Calculated properties

[r2SCAN+rVV10] clean (100)-oriented TiN surface, reaction C4H9S* + H2O → BuSH + OH* at a full inhibitor layer of butanethiol (bound by BuSH → C4H9S* + ½ H2; 5.6 per nm²), 1.78 nm² of surface per supercell (remark: this method missed its lab check on layers' densities and losses): saddle-point energy relative to the isolated reactants = -0.68 eV, reaction energy to the adsorbed products, relative to the separated reactants = -0.81 eV, ΔE_rxn (separated reactants → separated products) = 0.12 eV, reaction energy between isolated reactants and isolated products, surface annealed = -0.05 eV, gaseous product desorption energy = 0.93 eV
[optB88-vdW//r2SCAN+rVV10] OH-terminated amorphous SiO2 (4.1 OH nm⁻²), reaction O-[C4H12NSi]* + Ta(NMe2)5 → O-Ta(NMe2)4* + [C4H12NSi]NMe2 (Ta(NMe2)5 = pentakis(dimethylamido)tantalum) at a full inhibitor layer of bis(dimethylamino)dimethylsilane (bound by SiMe2(NMe2)2 + H* → SiC4H12N* + C2H7N; 2.1 per nm²), 1.45 nm² of surface per supercell (remark: not checked against measurements; a higher saddle may lie on the way; an unconfirmed saddle; one patch of a glass that a learned potential made; the slab has a lower form): saddle-point energy relative to the isolated reactants = 2.13 eV, barrier height measured from the adsorbed state = 3.28 eV
[rev-vdW-DF2//r2SCAN+rVV10] bare Cu(111) slab, reaction HfCl4 → HfCl3* + Cl* at a full inhibitor layer of hexafluoroacetylacetone (enol) (bound by Hhfac → C5HO2F6* + ½ H2; 2.7 per nm²), less one molecule per cell,, 1.48 nm² of surface per supercell (remark: not checked against measurements; the inhibitors move aside, over an unknown barrier): saddle-point energy relative to the isolated reactants = -0.43 eV, barrier height measured from the adsorbed state = 0.23 eV, ΔE‡ shift of the TS level by the inhibitor (inhibited − uninhibited, best site on each) = 0.21 eV, reaction energy to the adsorbed products, relative to the separated reactants = -0.52 eV
[ωB97M-V//r2SCAN+rVV10] OH-terminated amorphous Al2O3 (7.2 OH nm⁻²), reaction O-H* + Mo(NtBu)2(NMe2)2 → O-Mo(NtBu)2(NMe2)* + HNMe2 (Mo(NtBu)2(NMe2)2 = bis(tert-butylimido)bis(dimethylamido)molybdenum) at a full inhibitor layer of bis(dimethylamino)dimethylsilane (bound by SiMe2(NMe2)2 + H* → SiC4H12N* + C2H7N; 1.8 per nm²), less one molecule per cell,, 1.11 nm² of surface per supercell (remark: not checked against measurements; one patch of a glass that a learned potential made; the slab has a lower form; the top may be a constrained point on the way into the layer): saddle-point energy relative to the isolated reactants = -0.74 eV, ΔE‡ shift of the TS level by the inhibitor (inhibited − uninhibited, best site on each) = 0.50 eV
[HSE06-D3(BJ)//r2SCAN+rVV10] amorphous Si3N4 with surface densities of 4.3 NH2 and 4.3 NH per nm², reaction [C2H2N3]* + HfCp(NMe2)3 → NMe2* + [C2H2N3]Hf(C5H5)(NMe2)2 (HfCp(NMe2)3 = (cyclopentadienyl)tris(dimethylamido)hafnium) at a full inhibitor layer of 1,2,4-triazole (bound by triazole + NH2* → C2H2N3* + NH3; 3.4 per nm²), less one molecule per cell,, 1.16 nm² of surface per supercell (remark: not checked against measurements; a lower path may exist; its edge-sharing tetrahedra may be unusually reactive; one patch of a glass that a learned potential made; the slab has a lower form): saddle-point energy relative to the isolated reactants = 1.15 eV, barrier height measured from the adsorbed state = 2.39 eV
[r2SCAN+rVV10] bare Ru(0001), reaction HfCl4 → HfCl3* + Cl* at a full inhibitor layer of benzotriazole (bound by benzotriazole → C6H5N3*; 1.9 per nm²), 1.57 nm² cell (remark: not checked against measurements): saddle-point energy relative to the isolated reactants = -2.33 eV, barrier height measured from the adsorbed state = 0.28 eV, ΔE‡ shift of the TS level by the inhibitor (inhibited − uninhibited, best site on each) = 0.49 eV, reaction energy to the adsorbed products, relative to the separated reactants = -2.43 eV
[r2SCAN+rVV10] bare W(110) slab, reaction [C4H11O3P]* + Mo(PhEt)2 → [C4H11O3P]Mo(PhEt)* + PhEt (Mo(PhEt)2 = bis(ethylbenzene)molybdenum) at a full inhibitor layer of butylphosphonic acid (bound by BuPO3H2 → PC4H10O3* + ½ H2; 5.4 per nm²), 1.48 nm² of surface per supercell (remark: not checked against measurements; from a constrained structure, not a true saddle): saddle-point energy relative to the isolated reactants = 6.28 eV, barrier height measured from the adsorbed state = 6.92 eV
[rev-vdW-DF2//r2SCAN+rVV10] OH-terminated amorphous HfO2 (6.7 OH nm⁻²), reaction HfCl4 → HfCl3* + Cl* at a full inhibitor layer of ethanol (bound by EtOH + OH* → C2H5O* + H2O; 5.9 per nm²), less one molecule per cell,, 1.19 nm² of surface per supercell (remark: not checked against measurements; one patch of a glass that a learned potential made; the top may be a constrained point on the way into the layer): saddle-point energy relative to the isolated reactants = -0.47 eV, ΔE‡ shift of the TS level by the inhibitor (inhibited − uninhibited, best site on each) = 1.29 eV